Calculations on H4MnO2Br2 (C2/m) (+1% uniaxial strain along [010]) with PBEsol (remark: not the ground state) yield a net spin moment of 0.56 μ_B/atom.

With PBE, we obtain for Si₄GeC₃ (P-43m) (under biaxial strain of -2% in the (001) plane) a calculated density of 3.662 g/cc, an average nearest-neighbor distance of 1.986 angstrom, a shortest C nearest-neighbour distance of 1.954 angstrom, a longest C–X distance (X = first-shell neighbor) of 1.964 angstrom and a relative change in the (001) interplanar spacing of 1.428 %.